Computed values

With DFT-r2SCAN, we obtain for an O atom (neighbours Ga at 1.83 Å (which has 4 O), Zn at 1.93 Å (4 O), Zn at 1.94 Å (4 O); 2.43 Å from the defect) at interstitial H (charge -1; as H on metal; nearest metals Ga at 1.6 Å, In at 2.5 Å, In at 2.5 Å, Zn at 2.6 Å and Ga at 2.6 Å) in low-density a-InGaZnO4 (ρ = 5.53 g/cm³) (remark: not checked against measurements; a learned potential made the glass; usually not the lowest form at this charge; without the cell's charged background, about 0.2 eV higher per unit of positive charge; with the core hole its sign may differ) an O 1s binding energy shift without final-state effects, relative to the O average in the defect-free film of -0.70 eV and a change in the atom's initial-state O 1s binding energy on introducing the defect of -1.33 eV.

With ωB97M-V//r2SCAN+rVV10 with a CCSD(T) cluster correction, we obtain for the reaction Si2H6 → SiH2(SiH3)* + H* (opening one of the surface's Si-Si bonds) on H-passivated Si(100)-2×1 with each dimer atom bonded to one H (1.18 nm² cell) (remark: not checked against measurements) a ΔE_r for forming the adsorbed products from the non-interacting reactants of -0.44 eV.

Calculations on the reaction O-H* + Hf(NMe2)4 → O-Hf(NMe2)3* + HNMe2 (Hf(NMe2)4 = tetrakis(dimethylamido)hafnium) at a full inhibitor layer of CF3COOH (bound by CF3COOH + OH* → C2O2F3* + H2O; 3.4 per nm²) on a-SiO2 with a surface OH coverage of 4.1 per nm² (1.45 nm² cell) with HSE06-D3(BJ)//r2SCAN+rVV10 (remark: not checked against measurements; from a constrained structure, not a true saddle; one patch of a glass that a learned potential made; the slab has a lower form) yield a TS energy relative to separated reactants of 0.57 eV and a surface reaction barrier starting from the adsorbed state of 0.93 eV.

With RPBE, we obtain for a 6-atom Cu cluster on bare RuO2(110) (lowest form found, unreacted with the surface) (remark: the same calculation in r2SCAN+rVV10 missed its lab check; the slab's magnetism may be an artefact) an energy gain per atom on clustering of isolated adatoms (positive if clustering is favorable) of 0.75 eV, an energy cost of splitting off one atom as an isolated adatom of 0.58 eV, an E_f/atom, referenced to the bulk metal of 0.57 eV, an E_b = (E_slab + n E_atom − E_cluster/slab)/n of 2.47 eV, a dissociation energy into adsorbed 4-atom and 2-atom clusters of 0.39 eV and a dissociation energy into adsorbed 3-atom and 3-atom clusters of 0.81 eV.